We ran HSE06 + one-dimensional multiphonon theory on a chromium substitutional in silicon (overall spin moment 2 μB when the defect charge is 0, 3 μB when it is -1) (remark: may be a broken-symmetry spin state; from an extrapolated curve; such values missed their lab check badly, and real capture can be far faster) and found that its electron-capture cross section of the 0 charge state at 300 K, direct multiphonon process is 1.2e-15 cm², its electron-capture cross section of the 0 charge state at 150 K, direct multiphonon process is 9.5e-16 cm², its electron-capture cross section of the 0 charge state at 450 K, direct multiphonon process is 1.2e-15 cm², its nonradiative electron capture coefficient at 300 K, direct multiphonon emission, for a center initially in charge state 0 is 2.5e-08 cm³/s and its E_a of the electron capture cross section around 300 K, defect initially in charge state 0 is 0.00 eV.

We ran DD-r2SCAN + one-dimensional multiphonon theory with HSE06 coupling on a defect pair of a vacant nitrogen site and cadmium incorporated on the gallium sublattice in gallium nitride (overall spin moment 1 μB when the defect charge is +1, 0 μB when it is 0) (remark: one charge is never the lowest (negative U); from an extrapolated curve; such values missed their lab check badly, and real capture can be far faster) and found that its direct multiphonon-emission cross section for valence-band hole capture at 300 K, q = 0 is 5.9e-16 cm².

When nickel incorporated on the silicon sublattice in 3C-silicon carbide (F-43m, no. 216) (overall spin moment 1 μB when the defect charge is +1, 2 μB when it is 0) is calculated with HSE06 + one-dimensional multiphonon theory (remark: from an extrapolated curve; other routes probably dominate; such values missed their lab check badly, and real capture can be far faster), the electron-capture cross section of the +1 charge state at 300 K, direct multiphonon process is 5.1e-23 cm², the electron-capture cross section of the +1 charge state at 150 K, direct multiphonon process is 3.8e-23 cm², the electron-capture cross section of the +1 charge state at 450 K, direct multiphonon process is 1.4e-22 cm², the nonradiative electron capture coefficient at 300 K, direct multiphonon emission, for a center initially in charge state +1 is 1.1e-15 cm³/s and the E_a of the electron capture cross section around 300 K, defect initially in charge state +1 is 0.04 eV.

We ran r2SCAN + one-dimensional multiphonon theory with HSE06 coupling on interstitial Rh in monoclinic HfO2 (P21/c) (net spin 1 μB at charge 0 and 0 μB at charge -1) (remark: one charge is never the lowest (negative U); one vibration describes it poorly; such values missed their lab check badly, and real capture can be far faster) and found that its electron-capture cross section of the 0 charge state at 300 K, direct multiphonon process is 1.3e-15 cm².

We ran HISS + one-dimensional multiphonon theory with HSE06 coupling on mercury incorporated on the silicon sublattice in beta-silicon nitride (overall spin moment 2 μB when the defect charge is 0, 1 μB when it is -1) (remark: near or past the s-wave limit, so it only shows fast capture; depends on where the coupling is taken; such values missed their lab check badly, and real capture can be far faster) and found that its direct multiphonon-emission cross section for valence-band hole capture at 300 K, q = -1 is 6.3e-14 cm².

When an iridium interstitial defect in alpha-quartz silica (P3_221, no. 154) (overall spin moment 1 μB when the defect charge is 0, 0 μB when it is -1) is calculated with r2SCAN + one-dimensional multiphonon theory with HSE06 coupling (remark: depends on where the coupling is taken; such values missed their lab check badly, and real capture can be far faster), the electron-capture cross section of the 0 charge state at 300 K, direct multiphonon process is 7.1e-17 cm².

When a defect pair of a vacant oxygen site and hafnium incorporated on the indium sublattice in IGZO (P2/m, no. 10) (with cation ordering, the In site having 6 O at 2.19 Å on average and the O site 1 Ga + 3 In at 2.15 Å on average, spin moment 0 μB at charge +3 and 1 μB at charge +2) is calculated with HISS + one-dimensional multiphonon theory with HSE06 coupling (remark: one charge is never the lowest (negative U); the pair isn't bound at some charges; from an extrapolated curve; near or past the s-wave limit, so it only shows fast capture; such values missed their lab check badly, and real capture can be far faster), the electron-capture cross section of the +3 charge state at 300 K, direct multiphonon process is 3.1e-12 cm².

When a vacant silicon site in disilicon dinitride oxide (Cmc2_1, no. 36) (net spin moment: 0 μB for charge 0, 1 μB for charge -1, metastable defect configuration for charge -1) is calculated with DD-r2SCAN + one-dimensional multiphonon theory with HSE06 coupling (remark: one charge is never the lowest (negative U); other routes probably dominate; such values missed their lab check badly, and real capture can be far faster), the direct multiphonon-emission cross section for valence-band hole capture at 300 K, q = -1 is 6.2e-23 cm².